Calculated properties

Within HSE06, hexagonal Rh3In intermetallic (P6_3/mmc, no. 194) is found to have a calculated band gap of 0.0 eV.